DFT results

| Compound | System | Method | Remark | Lower limit of log10 of the uptake rate on Cu(111) over that on SiO2 (150 °C) | Lower limit of log10 of the uptake rate on Cu(111) over that on SiO2 (250 °C) | Lower limit of log10 of the uptake rate on Cu(111) over that on SiO2 (350 °C) | Upper limit of log10 of the uptake rate on Cu(111) over that on SiO2 (150 °C) | Upper limit of log10 of the uptake rate on Cu(111) over that on SiO2 (250 °C) | Upper limit of log10 of the uptake rate on Cu(111) over that on SiO2 (350 °C) |
|---|---|---|---|---|---|---|---|---|---|
| clean Cu(111) surface versus an a-SiO2 surface with 4.1 OH groups per nm² | initial uptake of methoxo(methyl)bis(methylcyclopentadienyl)hafnium after the inhibitor aniline (100 Pa; a layer with a one-molecule gap in each cell wherever it stays), partial pressure of the precursor: 10 Pa | transition-state theory on r2SCAN+rVV10 (no better than guessing on published processes) | this method missed its lab check on sticking probabilities; first steps on ideal surfaces, not a film's selectivity; one patch of a glass that a learned potential made; the limits are for a further step that takes 1 s or no time; the reference surface relaxed to a lower form; the slab has a lower form; this approach missed its lab check on selectivity; uptake on Cu(111) is rough | -36.2 | -32.2 | -4.3 | -23.8 | -19.9 | 0.0 |